DFT results

Calculations on Y adatom on free-standing h-BN monolayer containing a four-atom nanopore (one N and its three nearest neighbours) with one H attached to each of its 6 rim atoms (adsorption geometry, 74-atom sheet under periodic boundary conditions) with r²SCAN+rVV10 yield a highest filled level relative to the vacuum (on the atom's side) of -3.19 eV and a lowest empty level relative to the vacuum (on the atom's side) of -1.91 eV.
With HSE06+rVV10 on r²SCAN+rVV10 geometries, we obtain for free-standing monolayer h-BN with a four-atom hole (one N and its three neighbours) whose 6 rim atoms are O-substituted, plus one adsorbed Li atom (adsorption geometry, 68-atom sheet under periodic boundary conditions) a highest filled level relative to the vacuum (on the atom's side) of -1.92 eV and a lowest empty level relative to the vacuum (on the atom's side) of -1.61 eV.
With r²SCAN+rVV10, we obtain for one Mo atom on free-standing monolayer 1H-MoS2 with Re in place of one Mo (where it lands, in a periodic sheet of 81 atoms) a highest filled level relative to the vacuum (on the atom's side) of -5.01 eV and a lowest empty level relative to the vacuum (on the atom's side) of -4.32 eV.
With r²SCAN+rVV10, we obtain for free-standing monolayer 1H-MoTe2 with O in place of one Te of the upper face (in-plane supercell, number of atoms = 63) a highest filled level relative to the vacuum (upper face) of -5.13 eV and a lowest empty level relative to the vacuum (upper face) of -4.00 eV.
With r²SCAN+rVV10, we obtain for one Ni atom on a free-standing InSe monolayer missing one Se atom from its upper face (adsorbed state reached from the upper face, periodic substrate layer of 63 atoms) a highest filled level relative to the vacuum (on the atom's side) of -5.81 eV and a lowest empty level relative to the vacuum (on the atom's side) of -4.38 eV.
Calculations on lone Zn adatom on a suspended h-BN sheet, one layer thick, with one SW defect (adsorbed state reached from the upper face, periodic substrate layer of 72 atoms) with HSE06+rVV10 on r²SCAN+rVV10 geometries (remark: the atom heals the defect) yield a highest filled level relative to the vacuum (on the atom's side) of -6.16 eV and a lowest empty level relative to the vacuum (on the atom's side) of -1.05 eV.
With HSE06+rVV10 on r²SCAN+rVV10 geometries, we obtain for isolated Al atom on a suspended pristine 1H-WS2 monolayer (adsorption geometry, 81-atom sheet under periodic boundary conditions) (remark: the spin state depends on the k-mesh) a highest filled level relative to the vacuum (on the atom's side) of -3.89 eV and a lowest empty level relative to the vacuum (on the atom's side) of -3.63 eV.
Calculations on individual Zn atom on a free-standing 1H-WS2 membrane with a defect cut from its upper face by removing one W and three S atoms bonded to it (adsorbed state reached from the upper face, periodic substrate layer of 77 atoms) with HSE06+rVV10 on r²SCAN+rVV10 geometries yield a highest filled level relative to the vacuum (on the atom's side) of -5.98 eV and a lowest empty level relative to the vacuum (on the atom's side) of -5.01 eV.